Calculated properties

rs-AlN with 33.3 cation% Lu, fully relaxed Al32Lu16N48 supercell, one special quasi-random structure by HSE06 on r2SCAN+rVV10 geometries (remark: not checked against measurements) -> highest filled level relative to the wurtzite phase's (aligned at the anions) 1.08 eV, lowest empty level relative to the wurtzite phase's (aligned at the anions) -0.56 eV
beta-silicon nitride, Hf–Mg defect pair (HfSi–MgSi), charge 0, C1 symmetry, local vibrational mode: the highest of 4, mostly of atoms other than the defect's Mg by r²SCAN -> share of the mode's kinetic energy (on an N 1.90 Å from the defect's Mg) 0.69, share of the mode's kinetic energy (on a nearby Si, the higher in share of 2 such) 0.09, share of the mode's kinetic energy (on a nearby Si, the lower in share of 2 such) 0.07, share of the mode's kinetic energy (on an N 1.92 Å from the defect's Mg) 0.03
isolated slab with 6 metal-atom layers built from bulk P42/nmc ZrO2 in the (001) orientation, HF adsorbed on both surfaces at 2 per 26 Å² each, indexed to lattice parameters 3.6, 3.6 and 5.2 Å by r2SCAN+rVV10 (remark: not checked against measurements) -> energy of the crystal that it was cut from relative to the bulk monoclinic (P21/c) phase 60.9 meV per cation
amorphous indium gallium zinc oxide with an atomic ratio of In:Ga:Zn = 1:1:2, O atom (bonded to 2 In, 1 Ga and 1 Zn; 2.74 Å from the defect) at interstitial H (charge +1; as a hydroxyl; nearest metals In at 2.5 Å, Zn at 2.5 Å, Zn at 2.5 Å, Ga at 2.9 Å and In at 3.2 Å) by HSE06 on r2SCAN geometries (remark: such values missed their lab check; a learned potential made the glass) -> quadrupole coupling C_Q of ¹⁷O -3.72 MHz
Pb2ZrTiO6 (space group R3m), Hf on Zr's site, with the pure elements as reservoirs by rev-vdW-DF2 with HSE06 band edges (remark: not checked against measurements) -> formation energy with Fermi level in mid gap -0.15 eV, most stable charge with Fermi level in mid gap 0.00 e
the reaction CH2CHCH2* → CH2CCH2* + H* on Al-terminated θ-CuAl2(001) by r2SCAN+rVV10//rev-vdW-DF2 (remark: not checked against measurements) -> reaction energy (each species adsorbed separately) 0.40 eV
isolated Cl⁰–Re⁰ atom pair, pair energy minus the sum of the isolated-atom energies, lowest state found by scalar-relativistic ωB97M-V (remark: not checked against measurements) -> interaction energy (0.7 Å apart) 566.7 eV, interaction energy (0.8 Å apart) 344.6 eV, interaction energy (0.9 Å apart) 211.7 eV
bare Ru(0001), reaction Ru(tmm)(CO)3 → Ru(tmm)(CO)2* + CO* (Ru(tmm)(CO)3 = tricarbonyl(trimethylenemethane)ruthenium) at a full inhibitor layer of acetic acid (bound by AcOH → C2H3O2* + ½ H2; 7.6 per nm²), 1.57 nm² cell by optB88-vdW//r2SCAN+rVV10 (remark: not checked against measurements; a surface atom is drawn up, over an unknown barrier; from a constrained structure, not a true saddle; its electronic state is in doubt; other bonds change too) -> transition-state energy (relative to the separated reactants) 5.40 eV, activation barrier (from the adsorbed state) 5.88 eV, shift of the transition-state energy by the inhibitor (inhibited less uninhibited surface, each at its best site) 8.55 eV
gaseous MeCp, name: methylcyclopentadienyl radical by CCSD(T)//ωB97X-D3(BJ) (remark: not checked against measurements) -> vertical ionization energy 8.16 eV, vertical electron affinity 1.45 eV, anion vertical detachment energy 1.85 eV
c-silicon, Mo at a substitutional site (MoSi), neutral charge state, spin moment 2 μ_B, defect density 1×10²⁰ cm⁻³ by PBEsol (partly with r2SCAN force constants) + T-matrix and Boltzmann transport (remark: the same calculation in r2SCAN missed its lab check; leaves out scattering by the defect's spin or reorientation; from a small supercell, whose images affect the defect strongly) -> mean phonon-defect scattering rate from the force-constant change alone (1 THz) 0.24 ns⁻¹, mean phonon-defect scattering rate from the force-constant change alone (1.5 THz) 1.4 ns⁻¹, mean phonon-defect scattering rate from the force-constant change alone (2 THz) 5.5 ns⁻¹, mean phonon-defect scattering rate from the force-constant change alone (3 THz) 220 ns⁻¹, mean phonon-defect scattering rate from the force-constant change alone (4 THz) 140 ns⁻¹, mean phonon-defect scattering rate from the force-constant change alone (6 THz) 99 ns⁻¹
SiO2(101) (α-cristobalite, single SiOH: 4.9 nm⁻²), surface O atom (bonded to H and Si, and to Zr of the adsorbate; level with the adsorbate-free surface's top heavy atom) beside the adsorbed product of the step O-Zr(NMe2)3* → O-ZrH(NMe2)2* + MeN=CH2 (earlier: Zr(NMe2)4 binds at O-H and loses NMe2 as HNMe2), adsorbate coverage of 0.61 per nm² by r2SCAN+rVV10 (remark: the product may have lower forms) -> bond length O-H 0.96 Å, bond length O-Si 1.65 Å, bond length O-Zr (to the adsorbate) 2.52 Å
one Rh atom on free-standing monolayer 1H-MoSe2 with O in place of one Se of the upper face, where it lands from above, in a periodic sheet of 81 atoms by HSE06+rVV10 on r2SCAN+rVV10 geometries -> highest filled level relative to the vacuum (on the atom's side) -5.13 eV, lowest empty level relative to the vacuum (on the atom's side) -3.81 eV
amorphous indium gallium zinc oxide with an atomic ratio of In:Ga:Zn = 1:2:1, O atom (bonded to 2 In and 2 Ga; to 2 In and 1 Ga without the defect; 3.05 Å from the defect) at an O vacancy holding two H (charge +2; as one H on metal and a hydroxyl; the missing O was bonded to 2 In, 1 Ga and 1 Zn; nearest metals Zn at 2.0 Å, Ga at 2.1 Å, In at 2.5 Å, In at 2.9 Å and Ga at 3.2 Å) by r²SCAN (remark: such values missed their lab check; a learned potential made the glass) -> quadrupole coupling C_Q of ¹⁷O -3.46 MHz, field-gradient asymmetry η 0.23
Mn adatom on a free-standing h-BN monolayer with a 21.8° 5-7 grain boundary with B-B bonds by rev-vdW-DF2 on r2SCAN+rVV10 geometries (remark: the same calculation in r2SCAN+rVV10 missed its lab check) -> binding energy (at its deepest site, against the free atom, positive if bound) 0.34 eV, energy relative to the free atom (at the transition state for passing through) 1.57 eV, energy relative to an adatom on the pristine sheet (at its deepest site) -0.18 eV, energy relative to an adatom on the pristine sheet (at the transition state for passing through) 1.73 eV
P21/c monoclinic phase of HfO2 with Ni dopants at 9.38% of cation sites and charge-neutralizing O vacancies at 4.69% of sites, fully relaxed Hf29Ni3O61 supercell, one special quasi-random structure by r2SCAN+rVV10 (remark: not checked against measurements; an electronic state is unsure) -> Hill bulk modulus 201 GPa, Hill shear modulus 91 GPa
amorphous In-Ga oxide (In:Ga = 3:1), O atom (bonded to 1 In and 2 Ga; 3.44 Å from the defect) at an O vacancy holding one H (charge -1; as H on metal; the missing O was bonded to 1 In and 2 Ga; nearest metals Ga at 1.7 Å, Ga at 1.9 Å, In at 2.0 Å, In at 3.2 Å and Ga at 3.2 Å) by r²SCAN (remark: such values missed their lab check; a learned potential made the glass; it may ionize in a larger cell; metals trap two of the electrons, and in HSE06 such forms are almost never as stable as charge +1) -> quadrupole coupling C_Q of ¹⁷O 6.03 MHz, field-gradient asymmetry η 0.16